Calculated properties

Compound & Case & Functional & Remark & Result \\
\hline
In₂O₃ in the amorphous state & O atom (bonded to 4 In; 3.52 Å from the defect) at interstitial H (charge -1; as a hydroxyl; nearest metals In at 2.5 Å, In at 2.6 Å, In at 2.8 Å, In at 2.9 Å and In at 3.0 Å) & LAK on r2SCAN geometries & such values missed their lab check; a learned potential made the glass; it may ionize in a larger cell; metals trap two of the electrons, and in HSE06 such forms are almost never as stable as charge +1; includes a lasting rearrangement of the glass & ¹⁷O quadrupole coupling C_Q (eQV_zz/h) -2.29 MHz \\
IrO(a) → Ir(a) + O(a) dissociation step on the Ir(100) facet & - & rev-vdW-DF2 & a much lower path may exist & Ir–O distance in the transition state, breaking bond 2.67 Å; transition-state imaginary-mode wavenumber with immobile slab atoms, sign dropped 149 cm-1; net adsorbate charge at the transition state from Bader analysis -0.79 e; ZPE(TS) − ZPE(reactant state) -0.04 eV \\
O DB (two Hf backbonds) + H near the a-HfO₂/ML-WS₂ interface & 1.2 Å into the amorphous HfO2 from interface 2 & HSE06+D3(BJ) & one site in one model; the defect moves or rebonds away from this site; a lower structure may be missing; not checked against measurements & binding energy (positive if bound) relative to interstitial H 5.6 Å into the amorphous HfO2 (Fermi level at the VBM of monolayer WS2) 0.13 eV \\
surface reaction SiClI₃_ads → SiClI₂_ads + I_ads on NiSi(010) terminated by both Ni and Si atoms (axis convention b < a < c) & - & harmonic transition-state theory on optB88-vdW//rev-vdW-DF2 & the same calculation in rev-vdW-DF2 missed its lab check on barriers; it probably has a faster way to split; no saddle, as the path falls straight to the products; a reactant or product has no intact minimum & log₁₀(k_−1/s⁻¹), reverse step, per site with θ = 1 for each reacting adsorbate, T = 300 °C 3.8 \\